orthorhombic KAsTeO<sub>6</sub> (Imma)
functional: r²SCAN
total magnetic moment per atom: 0.0 μ_B/atom

mullite-type Bi<sub>2</sub>Al<sub>4</sub>O<sub>9</sub>
functional: r²SCAN
r2SCAN high-frequency relative permittivity: 3.95

(010) orthorhombic Cs<sub>2</sub>ZnTe<sub>2</sub> surface (Ibam)
functional: r2SCAN+rVV10
γ<sub>surf</sub>: 0.2 J/m^2

trigonal Sr<sub>6</sub>Ru<sub>3</sub>O<sub>14</sub> (P3)
functional: r2SCAN+rVV10
D<sub>calc</sub>: 5.04 g/cm³
E<sub>hull</sub> (compound itself excluded from the hull): 111 meV per atom
cohesive energy E<sub>c</sub>: 5.32 eV atom⁻¹

triclinic Sr<sub>16</sub>Zr<sub>7</sub>PoO<sub>32</sub> (P-1)
functional: r2SCAN0
formation enthalpy: -3.3 eV atom⁻¹

cubic KBa<sub>4</sub>Sr<sub>3</sub>Ir<sub>4</sub>Ta<sub>4</sub>O<sub>24</sub> (P-43m)
functional: r²SCAN
elastic shear modulus: 92 GPa
elastic modulus: 239 GPa

orthorhombic LiCd<sub>2</sub>AlTe<sub>4</sub> (Pmn2<sub>1</sub>)
functional: HSE06+D3
formation enthalpy: -0.6 eV atom⁻¹

(0001) trigonal Zr<sub>8</sub>Sn<sub>2</sub>N<sub>7</sub> surface (P-3m1)
functional: r2SCAN+rVV10
γ<sub>surf</sub>: 0.3 J/m^2